DFT results

1. interstitial H in amorphous In-Ga-Sn oxide (In:Ga:Sn = 1:1:1): HSE06 (relaxed in HSE06) (remark: a learned potential made the glass; probably too shallow; leaves out levels buried in the valence band) site-to-site standard deviation of the filled Kohn-Sham H level, q = -1 0.26 eV